(10-10) BaPdO3 surface (space group P63mc), 4.9 Å slab / DFT-r2SCAN / surface energy 0.6 J/m²